With PBE, we obtain for Cu substituting for Zn (site 2 of 3) in BeZn$_{3}$O$_{4}$ (Cm, No. 8) (8.33% Cu) a lattice constant a of 11.60 Å, a lattice parameter b of 3.109 Å, a unit cell dimension c of 5.441 Å, an average bond length at the dopant site (4 nearest neighbors) of 1.989 Å and a volume change per atom of -0.387 %. With rev-vdW-DF2, we obtain for a sheet of CrAlO$_{2}$Cl$_{2}$ (Pmm2, No. 25) (1 layer) a formation energy of -2.12 eV atom⁻¹.